- Ge<sub>4</sub>Se<sub>3</sub>S (space group P-1), Ge-site W (W<sub>Ge</sub>), chemically ordered alloy, 2i lattice site, coordination shell of 1 S and 2 Se with mean radius 2.53 Å: DD-RSH-CAM nearest-neighbour W–S distance, charge state +1 2.42 angstrom, magnitude of the W displacement from its lattice site for defect charge +1 0.79 angstrom, nearest-neighbour W–S distance, charge state 0 2.44 angstrom, magnitude of the W displacement from its lattice site for defect charge 0 0.84 angstrom, nearest-neighbour W–S distance, charge state -1 2.45 angstrom, magnitude of the W displacement from its lattice site for defect charge -1 0.88 angstrom